- lanthanum chromite (100) [Pnma] on a strontium stannate (001) [Pnma] substrate: r2SCAN+rVV10 with HSE06 band edges valence-band offset (film minus the substrate) 1.14 eV, conduction-band offset (film minus the substrate) 1.98 eV
- Y₂MoO₆(010) [C2/c] on a molybdenum disulfide (0001) [R3m] substrate: r2SCAN+rVV10 with HSE06 band edges valence-band offset (film minus the substrate) -1.99 eV, conduction-band offset (film minus the substrate) -0.0733 eV
- NdPdBi(110) [F-43m] on a zinc sulfide (110) [F-43m] substrate: r2SCAN+rVV10 with HSE06 band edges (remark: 4f levels left out) valence-band offset (film minus the substrate) 2.31 eV, conduction-band offset (film minus the substrate) -0.883 eV
- RbTmS₂(10-14) [R-3m] on a CuBSe₂(110) [I-42d] substrate: r2SCAN+rVV10 with HSE06 band edges (remark: 4f levels left out) valence-band offset (film minus the substrate) -1.05 eV, conduction-band offset (film minus the substrate) -0.212 eV
- BaAgP(10-10) [P6₃/mmc] on a DyNiSb(100) [F-43m] substrate: r2SCAN+rVV10 with HSE06 band edges (remark: 4f levels left out) valence-band offset (film minus the substrate) 0.0395 eV, conduction-band offset (film minus the substrate) 0.343 eV
- boron suboxide (01-12) [R-3m] on a gallium oxide (01-12) [R-3c] substrate: r2SCAN+rVV10 with HSE06 band edges valence-band offset (film minus the substrate) 4.01 eV, conduction-band offset (film minus the substrate) 2.18 eV
- lanthanum nitride (100) [Fm-3m] on a barium peroxide (001) [I4/mmm] substrate: r2SCAN+rVV10 with HSE06 band edges valence-band offset (film minus the substrate) 2.20 eV, conduction-band offset (film minus the substrate) -1.01 eV
- barium oxide (100) [Fm-3m] on an InGaP₂(100) [P-4m2] [zincblende (110)] substrate: r2SCAN+rVV10 with HSE06 band edges valence-band offset (film minus the substrate) -1.16 eV, conduction-band offset (film minus the substrate) 0.287 eV
- barium zirconate (100) [Pm-3m] on a cadmium tin phosphide (100) [I-42d] substrate, lattice match 2: r2SCAN+rVV10 with HSE06 band edges valence-band offset (film minus the substrate) -1.85 eV, conduction-band offset (film minus the substrate) 1.63 eV
- aluminum nitride (10-10) [P6₃mc] on a magnesium oxide (100) [Fm-3m] substrate, lattice match 2: r2SCAN+rVV10 with HSE06 band edges valence-band offset (film minus the substrate) 1.26 eV, conduction-band offset (film minus the substrate) 0.211 eV; vs experiment: the interface of AlN with MgO: valence band offset 0.2 eV (AlN's edge is the higher, film, XPS), conduction band offset 1.5 eV (MgO's edge is the higher, film, XPS)
- Pnma GeSe(001) on Fm-3m SrO(100): r2SCAN+rVV10 with HSE06 band edges valence-band offset (film minus the substrate) 2.33 eV, conduction-band offset (film minus the substrate) -1.11 eV
- F-43m CdSe(100) on F-43m GaSb(100), fit 2: r2SCAN+rVV10 with HSE06 band edges valence-band offset (film minus the substrate) -1.14 eV, conduction-band offset (film minus the substrate) -0.362 eV